Computed values

According to r2SCAN+rVV10, the ligand transfer F* + B(CH3)3 → CH3* + BF(CH3)2, which hands CH3 to a top Zn atom (originally bonded to 5 F) on (110) facet of ZnF2 (A = 1.65 nm² per surface cell) has an interatomic C-Zn distance in the activated complex (bond made by the reaction) of 2.04 Å, an interatomic B-F distance in the activated complex (bond made by the reaction) of 1.54 Å, a r(B-C) at the TS, bond broken of 2.03 Å, a F–Zn distance at the saddle point, shorter of two bonds broken by the reaction of 2.24 Å, a F–Zn distance at the saddle point, longer of two bonds broken by the reaction of 2.25 Å and a lower bound on the magnitude of the transition-state imaginary frequency of 373 cm⁻¹.